{"formula": "amorphous Ta2O5 with 4.7 OH per nm²", "case": "Ti atom (in Cl3Ti; bonded to 3 Cl, and to 3 O of the surface) of the adsorbed product of the step O-H* + TiCl4 → O-TiCl3* + HCl, coverage 0.79 per nm²", "xc": "PBEsol ΔSCF on r2SCAN+rVV10 geometries", "remark": "not checked against measurements; one small patch, and a learned potential made the glass; the surface is metastable, as it has a lower form; the product may have lower forms; less sure, as electrons probably drifted into a level that the hole pulls down; less sure for a transition metal in a compound", "Ti 2p3/2 BE shift from Ti with 4 bonded Cl neighbors in TiCl₄ vapor [eV]": -2.16}
{"formula": "bare (001) surface of C54-TiSi₂", "case": "surface Ti atom (bonded to 8 Si, and to N of the adsorbate; 0.2 Å above the adsorbate-free surface's top heavy atom; one of 2 alike) beside intact adsorbed ZrCp(NMe2)3, θ = 0.64 nm⁻²", "xc": "PBEsol ΔSCF on r2SCAN+rVV10 geometries", "remark": "its lab check passed, but had no case like this; the thin slab distorts; the surface is metastable, as it has a lower form; at best metastable, as a reacted form is lower", "binding energy offset of the titanium 2p3/2 photoemission peak from the substrate's own peak [eV]": 0.72}
{"formula": "anatase TiO₂(001) hydroxylated to 4.7 terminal OH groups/nm²", "case": "Ti atom (in C9H24N3Ti; bonded to 3 N, and to O of the surface) of the adsorbed product of the step O-H* + Ti(NEtMe)4 → O-Ti(NEtMe)3* + HNEtMe, θ = 0.78 nm⁻²", "xc": "HSE06 ΔSCF on r2SCAN+rVV10 geometries", "remark": "not checked against measurements; the real surface's full reconstruction is left out; the product may have lower forms; less sure for a transition metal in a compound", "core-level Ti 2p3/2 binding-energy shift (relative to Ti bonded to 4 N in gaseous Ti(NEtMe)4) [eV]": 0.41}
{"formula": "TiN(100) (clean surface)", "case": "surface Ti atom (bonded to 5 N, and to Si of the adsorbate; level with the adsorbate-free surface's top heavy atom) beside the adsorbed product of the step SiH2I2 → SiH2I* + I*, θ = 0.86 nm⁻²", "xc": "PBEsol ΔSCF on r2SCAN+rVV10 geometries", "remark": "its lab check passed, but had no case like this; the program warned about the relaxation's electronic state; the product may have lower forms", "binding energy offset of the titanium 2p3/2 photoemission peak from the substrate's own peak [eV]": 0.04}
{"formula": "InP(110) (clean surface)", "case": "Ti atom (in Cl3Ti; bonded to 3 Cl, and to P of the surface) of the adsorbed product of the step TiCl4 → TiCl3* + Cl*, θ = 0.68 nm⁻²", "xc": "HSE06 ΔSCF on r2SCAN+rVV10 geometries", "remark": "not checked against measurements; the product may have lower forms; less sure, as electrons probably drifted into a level that the hole pulls down; less sure for a transition metal in a compound", "Ti 2p3/2 BE shift from Ti with 4 bonded Cl neighbors in TiCl₄ vapor [eV]": -3.45}